Calculated properties

Sn2GeSi (P3m1), ε_[0001] = +1%, uniaxial by GFN1-xTB (tight binding) → energy difference ΔE with respect to the unstrained lattice 0.745 meV/atom, uniaxial stress (+ tensile, − compressive) 0.782 GPa
ScZrGa2 (Pmmm), -1% (001) biaxial strain by MACE-MPA-0 (machine-learned potential) → energy difference ΔE with respect to the unstrained lattice 1.976 meV/atom, average in-plane stress (tensile positive) -1.665 GPa
NbPBr (P-6m2), -0.75% (0001) biaxial strain by PBE+D3(BJ) → energy difference ΔE with respect to the unstrained lattice 0.833 meV/atom, average in-plane stress (tensile positive) -1.086 GPa
Cd5S3Se2 (R3m), +1% biaxial strain in the (0001) plane by PET-MAD-S 1.6 (machine-learned potential) → energy difference ΔE with respect to the unstrained lattice 1.526 meV/atom, average in-plane stress (tensile positive) 0.893 GPa
Li3N (P6/mmm), -3% biaxial strain in the (10-10) plane by PET-MAD-S 1.6 (machine-learned potential) → energy difference ΔE with respect to the unstrained lattice 8.190 meV/atom, average in-plane stress (tensile positive) -4.258 GPa
SnGeSeTe, 2D sheet, +1% uniaxial strain along the shortest lattice vector by rev-vdW-DF2 → energy difference ΔE with respect to the unstrained lattice 0.349 meV/atom, in-plane uniaxial stress (+ tensile, − compressive) 0.486 N/m
Co2Pt5NiSi8 (Cm), +2% uniaxial strain along [100] by MACE-MPA-0 (machine-learned potential) → energy difference ΔE with respect to the unstrained lattice 2.709 meV/atom, uniaxial stress (+ tensile, − compressive) 3.132 GPa
SnGeSb4Se8 (Cm), -1.5% (010) biaxial strain by r²SCAN → energy difference ΔE with respect to the unstrained lattice 2.183 meV/atom, average in-plane stress (tensile positive) -0.803 GPa